Simulation summary

According to r2SCAN with HSE06 band edges, a Sc<sub>Ga</sub> center in rhombohedral indium gallium zinc oxide in R3m (in the growth that favours it most, with chemical potentials relative to the elements of -8.01 eV for Sc and -3.76 eV for Ga) (remark: not checked against measurements) has a defect formation energy of the 0 charge state for E<sub>F</sub> at the valence band edge of 0.37 eV and a formation energy for E<sub>F</sub> in the middle of the band gap of 0.37 eV.